When tetragonal Re2Ta3 [I4/mmm] is calculated with DFT-r2SCAN, the volume is 16.5 Å³ per atom. When rhombohedral Pb21BiV6O56P7 [R3] is calculated with r2SCAN+rVV10, the volume is 14.4 Å³ per atom. When tetragonal IrGa3Cu4Te8 [P-4] is calculated with DFT-r2SCAN, the volume is 26.8 Å³ per atom. When Ag2CuAsS4 [I-42m] is calculated with DFT-HSE06, the volume is 21.4 Å³ per atom. When tetragonal Ga2Pt2Ba5O5 [I4/mmm] is calculated with DFT-r2SCAN, the volume is 20.3 Å³ per atom. When orthorhombic Zn3MgTeS3 [Cmc21] is calculated with r2SCAN+rVV10, the volume is 22.2 Å³ per atom. We ran DFT-HSE06 on trigonal Zr2CN4 [P-3m1] and found that its volume is 12.4 Å³ per atom. When triclinic Al3CuTeS4 [P1] is calculated with DFT-r2SCAN, the volume is 22.0 Å³ per atom.